{"compound": "Sc2HfB6", "space_group": "P6/mmm", "system": "neutral Hf-on-Sc antisite (Hf_Sc), cell size N_atoms = 27", "method": "DFT-r2SCAN", "average DOS within approximately ±0.4 eV of the Fermi level [states/eV per atom]": 0.215}
{"compound": "Mg2CdZnO4", "space_group": "Cm", "system": "(010) surface, 8.3 Å film", "method": "optPBE-vdW", "ionization potential (IP) [eV]": 5.80}
{"compound": "HfZr2S6", "space_group": "P-31m", "method": "r2SCAN+D3(BJ)", "volume [Å^3/atom]": 22.5}
{"compound": "TiVO3", "space_group": "R-3", "system": "Zr substituting for Ti, 1 in 8", "method": "DFT-r2SCAN", "calculated largest Eg near the Fermi energy [eV]": 0.571, "calculated E_gap (HOMO-LUMO) [eV]": 0.571}
{"compound": "(100)-oriented MoCo3Ni4 surface", "space_group": "I4/mmm", "system": "8.7-Å-thick slab", "method": "DFT-PBEsol", "magnetic moment [μB/atom]": 0.63}
{"compound": "HgZn4Se4Te", "space_group": "Cm", "method": "DFT-r2SCAN", "volume [Å^3/atom]": 24.9}
{"compound": "Mg3Y2Cu", "space_group": "R-3m", "system": "neutral missing Cu atom (v_Cu), cell size N_atoms = 24", "method": "DFT-r2SCAN", "average DOS within approximately ±0.4 eV of the Fermi level [states/eV per atom]": 0.845}
{"compound": "(010)-oriented YRuSi surface", "space_group": "Pnma", "system": "8.6-Å-thick slab", "method": "DFT-r2SCAN", "average DOS within approximately ±0.2 eV of the Fermi level [states/eV per atom]": 0.667}